DFT results

| Crystal | Symmetry | Case | Method | Maximum local spin moment [Bohr magnetons] |
|---|---|---|---|---|
| Al3Co4Fe | P4/mmm, #123 | under biaxial strain of +3% in the (100) plane | rev-vdW-DF2 | 2.786 |
| BrClTi | Imma, #74 | - | DFT-LDA | 1.851 |